1. the gas-phase protolysis Co(CH2CHCH2)(CO)3 + HCOOH → Co(HCOO)(CO)3 + CH3CHCH2: transition-state theory with Eckart tunneling on ωB97M-V//ωB97X-D3(BJ) (remark: this method missed its lab check on rates; needs a change of spin, so may be far slower) log_10 P_r (reaction probability per collision, triplet path, HPL, 100 °C) -12.2, log_10 P_r (reaction probability per collision, triplet path, HPL, 200 °C) -10.4, log_10 P_r (reaction probability per collision, triplet path, HPL, 300 °C) -9.2, log_10 P_r (reaction probability per collision, triplet path, HPL, 400 °C) -8.3
2. the gas-phase oxidative addition Ir(EtCp) + CH4 → IrH(EtCp)(CH3): PW6B95-D3(BJ)//ωB97X-D3(BJ) (remark: the same calculation in ωB97M-V missed its lab check on activation energies; strong spin-orbit coupling is left out) ΔH_TS (298 K, singlet, step 2 of 2, vs. separated reactants) -52.7 kJ/mol
3. α-quartz SiO2 [P3221], N on O's site next to N on O's site, charge +1, spin 1/2, about C1 symmetry, nucleus: N with 1 N at 1.38 Å and 2 Si at 1.85 to 1.86 Å, part of the defect, 1.38 Å from the atom with the most spin: HSE06 ¹⁴N principal hyperfine coupling constant (smallest in magnitude) -2.69 MHz, ¹⁴N A-tensor eigenvalue of intermediate magnitude -3.24 MHz, largest-magnitude principal component of the nitrogen-14 hyperfine interaction 70.8 MHz, core-polarization correction to the ¹⁴N Fermi-contact hyperfine coupling -24.3 MHz
4. gas-phase NH3 activation by Pt(CH3)2 through oxidative addition to yield PtH(CH3)2(NH2): r²SCAN-D4//ωB97X-D3(BJ) (remark: the same calculation in ωB97M-V missed its lab check on activation energies) 298 K activation enthalpy for the singlet channel measured from the separated-reactant asymptote 45.3 kJ/mol
5. the reaction CHNH2* → CHNH* + H* on Mo(111): rev-vdW-DF2 (remark: not checked against measurements) reaction energy for separately adsorbed reactants and products -0.66 eV
6. CaTiO3 perovskite, (001) layer strained to match the LaNiO3 lattice in plane, P21/m symmetry, referred to pseudocubic axes a ≤ b: PBEsol on r²SCAN+rVV10 geometries (remark: not checked against measurements) site-averaged aa component of the Ca Born effective charge tensor 2.41 e, average Z*_bb(Ca) 2.45 e, Born effective charge along c averaged over all Ca ions 2.45 e, site-averaged aa component of the Ti Born effective charge tensor 7.01 e, average Z*_bb(Ti) 6.98 e, Born effective charge along c averaged over all Ti ions 6.96 e
7. pristine am-InGaZnO4 surface, Cl atom (bonded to Hf) of intact adsorbed HfCl4, surface coverage 0.86 nm⁻²: r²SCAN ΔSCF on r²SCAN+rVV10 geometries (remark: its lab check passed, but had no case like this; one small patch, and a learned potential made the glass) Cl 2p3/2 XPS binding energy referred to the vacuum level of the surface before adsorption and calibrated to a single measured peak 204.26 eV
8. amorphous Si3N4, reaction Si-N + HF → Si-F + H-N of one molecule with one Si-N bond, at one 1.75 Å bond picked as typical, with the attacked Si bonded to 4 N, and the leaving N to 3 Si at angles of 113° and 123° to the bond: PBE0-D3(BJ) on r²SCAN+rVV10 geometries (remark: a learned potential made the glass; the molecule splits at another bond first; the attacked bond doesn't fully break) calculated Γ–Γ gap of the periodic cell in the product configuration 5.13 eV
9. Σ57 (227)[1-10] symmetric tilt grain boundary in CsCl-type NiAl: PBEsol + Landauer transport (remark: the same calculation in r2SCAN missed its lab check on pure metals' clean boundaries) AR 0.498 fΩ m², ⟨R⟩, average electron reflection probability 33.5 %, Landauer G/A 0.6733 ×10¹⁵ S/m²
10. copper interstitial in amorphous As2Se3, charge q = -1, E_F − E_VBM = E_g/2, mean of the per-cell minimum-energy sites: r²SCAN+rVV10 on r²SCAN geometries (remark: not checked against measurements; a learned potential made the glass; the guest binds to a flaw of the glass in some cells) solution energy with bulk copper as the reference state -0.23 eV, E_sol (ref. free Cu atom) -4.36 eV
11. wet-etch step in which aqueous Cl⁻ breaks the Sn-O bond of the SnO2 cluster model Sn(OH)3-OSn(OH)3, explicit solvation by 3 further H2O, 1 mol dm⁻³ etchant, mechanism in which the metal first coordinates the new ligand: ωB97M-V/SMD//B3LYP-D4 (remark: this method missed its lab check; the metal has fewer neighbors than in many solids, so may react far more easily than its film; the metal may hold too few waters; ωB97M-V's barriers on metals are below measured ones; forms with a further bridge, which can be much lower, were left out) ΔE‡_elec(gas) contribution to ΔG‡ (25 °C) 42.6 kJ/mol, contribution of implicit solvation to the free energy of activation at 25 °C 2.2 kJ/mol, vibrational zero-point term in the activation Gibbs energy at T = 25 °C -0.5 kJ/mol, ΔH_therm contribution to ΔG‡(25 °C) -2.1 kJ/mol, −TΔS‡ at 25 °C 4.1 kJ/mol
12. baddeleyite-type HfO2, H interstitial defect complexed with an Al dopant on a Hf site (H_i–Al_Hf), charge -2, C1 symmetry, local vibrational mode: the 3rd highest of 3: PBEsol at r²SCAN's lattice harmonic frequency 970 1/cm